First-principles data

Formula  Symmetry  Theory  Remark  Result
hexagonal close-packed nickel  -  ADP (force field)  without LO-TO splitting  highest-frequency Γ mode without LO–TO splitting 325 cm-1
rhombohedral ordered Rb0.5Li0.5Ta0.5Nb0.5O3  R3m, #160  PW91  -  mh* (harmonic average over directions) 1.515 m_0